First-principles data

We ran DFT (PBEsol) on ordered Cd0.5Zn0.5Se (Cm) (-2.4% equibiaxial strain in (001)) and found that its hole effective mass mh* harmonically averaged over directions is 0.221 m_e, its strain energy per atom is 7.558 meV per atom and its mean in-plane stress (negative in compression) is -1.923 GPa. When Si2CN4 (Aea2) (+1.2% equibiaxial strain in (001)) is calculated with PBE+D3(BJ) (remark: doubtful), the hole effective mass mh* harmonically averaged over directions is 2.671 m_e. We ran rSCAN on a nanosheet of ordered MoS0.5Se1.5 (strained +0.75% along both in-plane axes) (remark: doubtful) and found that its hole effective mass mh* harmonically averaged over directions is 3.465 m_e. When ordered Ge2.5Si0.5N4 (I-4) is calculated with DFT (LDA) (remark: doubtful), the hole effective mass mh* harmonically averaged over directions is 1.440 m_e. When Sr2BiAsO6 (I4/m) (-1.5% equibiaxial strain in (001)) is calculated with DFT (PBE) (remark: doubtful), the hole effective mass mh* harmonically averaged over directions is 1.095 m_e. We ran rev-vdW-DF2 on a nanosheet of CdPbO2 (strained +2% along both in-plane axes) and found that its hole effective mass mh* harmonically averaged over directions is 0.591 m_e, its strain energy per atom is 5.401 meV per atom and its mean in-plane 2D stress (positive = tensile) is 1.107 N/m. We ran rev-vdW-DF2 on W3MoS5Se3 (Pm) (pressure: 2 GPa) and found that its hole effective mass mh* harmonically averaged over directions is 0.742 m_e. When AlB3N4 (Imm2) is calculated with DFT (LDA) (remark: doubtful), the hole effective mass mh* harmonically averaged over directions is 1.149 m_e. When Pb3HfZr2O9 (Cmmm) is calculated with DFT (r2SCAN) (remark: doubtful), the hole effective mass mh* harmonically averaged over directions is 0.526 m_e. We ran DFT (PBE) on a nanosheet of GaS (gallium(II) sulfide) (strained +1.5% along both in-plane axes) (remark: doubtful) and found that its hole effective mass mh* harmonically averaged over directions is 2.755 m_e. We ran GLLB-SC on CdZnS2 (P-4m2) (+2% uniaxial strain along [110], other dimensions held) and found that its hole effective mass mh* harmonically averaged over directions is 0.397 m_e. When a sheet of CdSeMoO6 (-1.5% biaxial strain in its plane) is calculated with DFT (r2SCAN) (remark: doubtful), the hole effective mass mh* harmonically averaged over directions is 2.633 m_e. When NaAgClBr (R3m) is calculated with DFT (PBEsol), the hole effective mass mh* harmonically averaged over directions is 1.101 m_e. We ran DFT (r2SCAN) on InGa5N6 (P3m1) (+1.5% equibiaxial strain in (0001)) and found that its hole effective mass mh* harmonically averaged over directions is 0.586 m_e, its strain energy per atom is 6.241 meV per atom and its mean in-plane stress (negative in compression) is 5.606 GPa. We ran DFT (LDA) on GeSi2O6 (C222) (remark: doubtful) and found that its hole effective mass mh* harmonically averaged over directions is 3.889 m_e. When Cd2ZnS3 (Imm2) is calculated with r2SCAN+rVV10, the hole effective mass mh* harmonically averaged over directions is 0.370 m_e.